First-principles data

Cs2B2S3O13 (space group No. 14) by r2SCAN+rVV10 => lowest optical vibration at Γ 26 cm⁻¹, highest vibration at Γ, with the longitudinal shift 1384 cm⁻¹